Bi2IBr in C2/m by r2SCAN+D3 => density ρ 6.92 g/cm3
trigonal NiHfSe2 in P3m1 by r2SCAN, of the electrons alone, at long wavelengths => index of refraction 2.996, birefringence δ 1.026